DFT-r2SCAN run on amorphous InGaZnO₄ with a low mass density of 5.24 g cm⁻³, O atom (bonded to 3 In and 1 Zn; 2.60 Å from the defect) at interstitial H (charge -1; as H on metal; nearest metals Zn at 1.8 Å, In at 1.9 Å, In at 2.8 Å, Ga at 2.8 Å and In at 3.1 Å) (remark: not checked against measurements; a learned potential made the glass; usually not the lowest form at this charge; without the cell's charged background, about 0.2 eV higher per unit of positive charge; with the core hole its sign may differ) finished: O 1s binding energy shift in the initial-state approximation, relative to the O mean in the pristine film = -0.23 eV, defect-induced initial-state shift in the O 1s binding energy of the same atom = -0.17 eV